HSE06 hybrid DFT run on 4H-SiC (P63mc), Sr on Si's site, 4H polytype, quasi-cubic (k) Si site, charge -2 (remark: from a small supercell, whose images affect the defect strongly) finished: on-site force constant of Sr along the softest direction = 17.9 eV/Å², intermediate principal value of the onsite force-constant tensor Φii of the strontium atom = 17.9 eV/Å², on-site force constant of Sr along the stiffest direction = 18.1 eV/Å²
r2SCAN meta-GGA run on ZB GaAs, Sr_Ga, charge state -1, Sr relaxed off-center (remark: rough, as an atom is too loosely held to be harmonic) finished: on-site force constant of Sr along the softest direction = 5.1 eV/Å², intermediate principal value of the onsite force-constant tensor Φii of the strontium atom = 5.1 eV/Å², on-site force constant of Sr along the stiffest direction = 9.8 eV/Å²